monoclinic NbTe₄ (niobium telluride) (space group C2/c), cadmium replacing niobium (Cd_Nb), 1 in every 6 substituted by HSE06 (remark: doubtful: it includes the strain energy of another functional's geometry) → substitution energy 2.61 eV